r2SCAN meta-GGA predicts that the (001) face of orthorhombic sodium tetrafluoroaluminate (NaAlF₄) in Cmcm, orthorhombic (terminated by a half-occupied layer of F over NaAlF) has a surface energy per unit area of 0.76 J/m2.
r²SCAN+rVV10 predicts that the (010) monoclinic GaTlI₄ surface in P2₁/c, monoclinic (terminated by I (out of GaI) over I, I, Ga (out of GaI), I, Tl, Tl, I, GaI, I, I, I, I, GaI and I) has a surface energy per unit area of 0.13 J/m2.